Computed values

gaseous Ga(OH)(Me-amd)2⁺, doublet, cation of: bis(N,N'-dimethylacetamidinato)(hydroxo)gallium by ωB97X-D3(BJ) → zero-point vibrational energy 7.533 eV
gaseous Fe(CO)4(PMe3), name: tetracarbonyl(trimethylphosphine)iron by ωB97X-D3(BJ) → zero-point vibrational energy 4.117 eV
gaseous VH(NHMe)3⁻, triplet, anion of: hydridotris(methylamido)vanadium by ωB97X-D3(BJ) → zero-point vibrational energy 4.456 eV
gaseous Hf(allyl)(NMe2)3⁺, doublet, cation of: (allyl)tris(dimethylamido)hafnium by ωB97X-D3(BJ) → zero-point vibrational energy 8.603 eV
gaseous Se(NEtMe)2⁻, doublet, in loosely held pieces, anion of: bis(ethylmethylamido)selenium by ωB97X-D3(BJ) → zero-point vibrational energy 5.926 eV
gaseous AsMe2(OSiMe3), name: dimethyl(trimethylsiloxy)arsine by ωB97X-D3(BJ) → zero-point vibrational energy 5.185 eV
gaseous IrCp(vtms)(CO)⁻, doublet, anion of: carbonyl(cyclopentadienyl)(vinyltrimethylsilane)iridium by ωB97X-D3(BJ) (remark: the ion is at best metastable) → zero-point vibrational energy 6.685 eV
gaseous AlMe2(hmds)⁺, doublet, cation of: (bis(trimethylsilyl)amido)dimethylaluminium by ωB97X-D3(BJ) → zero-point vibrational energy 8.206 eV
gaseous Ge(hmds)2⁺, doublet, cation of: bis(bis(trimethylsilyl)amido)germanium by ωB97X-D3(BJ) → zero-point vibrational energy 12.587 eV
gaseous Hf(OMe)4(SMe2)⁻, doublet, in loosely held pieces, anion of: (dimethyl sulfide)tetramethoxohafnium by ωB97X-D3(BJ) → zero-point vibrational energy 6.416 eV
gaseous Mn(OH)(hfac)⁻, quintet, anion of: (hexafluoroacetylacetonato)(hydroxo)manganese by ωB97X-D3(BJ) → zero-point vibrational energy 2.102 eV
gaseous Sc(NMe2)3⁺, doublet, cation of: tris(dimethylamido)scandium by ωB97X-D3(BJ) → zero-point vibrational energy 6.636 eV
gaseous Nb(SiMe3)F4⁺, doublet, rearranged, cation of: tetrafluoro(trimethylsilyl)niobium by ωB97X-D3(BJ) → zero-point vibrational energy 3.301 eV
gaseous YCl3(NCMe)⁻, doublet, rearranged, anion of: (acetonitrile)trichloroyttrium by ωB97X-D3(BJ) → zero-point vibrational energy 1.324 eV
gaseous Cr(C6H6)(CO)2, name: (benzene)dicarbonylchromium by ωB97X-D3(BJ) (remark: a ground state's spin is unsure) → zero-point vibrational energy 3.251 eV
gaseous Te(NH2)(NHtBu)⁺, doublet, cation of: amido(tert-butylamido)tellurium by ωB97X-D3(BJ) (remark: the ion is at best metastable) → zero-point vibrational energy 4.479 eV